First-principles data

| Compound | Space group | Functional | Result |
|---|---|---|---|
| BaY2GeN4 | Cmcm | r2SCAN shifted to the HSE06 gap | refractive index at long wavelengths 2.47; electronic permittivity 6.09; refractive index at 589 nm 2.63; birefringence at long wavelengths 0.068; birefringence at 589 nm 0.111; onset of direct absorption at 1 per μm 2.30 eV |
| ScInCrCl6 | C2 | r2SCAN+U+rVV10 shifted to the HSE06 gap | refractive index at long wavelengths 1.86; electronic permittivity 3.44; refractive index at 589 nm 1.91; birefringence at long wavelengths 0.041; birefringence at 589 nm 0.049; Abbe number 21 |
| BeTlBr3 | C2/m | r2SCAN shifted to the HSE06 gap with spin–orbit coupling | refractive index at long wavelengths 2.02; electronic permittivity 4.07; refractive index at 589 nm 2.08; birefringence at long wavelengths 0.039; birefringence at 589 nm 0.043; Abbe number 22 |
| TaAlBa2O6 | R-3m | r2SCAN shifted to the HSE06 gap | refractive index at long wavelengths 1.99; electronic permittivity 3.94; refractive index at 589 nm 2.02; birefringence at long wavelengths 0.002; birefringence at 589 nm 0.003; Abbe number 41 |
| ScDyO2Se | P21/m | r2SCAN shifted to the HSE06 gap | refractive index at long wavelengths 2.28; electronic permittivity 5.21; refractive index at 589 nm 2.38; birefringence at long wavelengths 0.138; birefringence at 589 nm 0.171; Abbe number 18 |
| C13H10O5 | P-1 | r2SCAN+rVV10 shifted to the HSE06 gap | refractive index at long wavelengths 1.74; electronic permittivity 3.04; refractive index at 589 nm 1.79; birefringence at long wavelengths 0.320; birefringence at 589 nm 0.366; Abbe number 22 |
| CoNaBr3 | Ama2 | r2SCAN+U+rVV10 shifted to the HSE06 gap | refractive index at long wavelengths 1.73; electronic permittivity 3.00; refractive index at 589 nm 1.77; birefringence at long wavelengths 0.037; birefringence at 589 nm 0.043; Abbe number 28 |
| RhTl3Na2F9 | P-3m1 | r2SCAN shifted to the HSE06 gap | refractive index at long wavelengths 2.38; electronic permittivity 5.65; refractive index at 589 nm 1.55; birefringence at long wavelengths 0.751; birefringence at 589 nm 0.377; onset of direct absorption at 1 per μm 0.81 eV |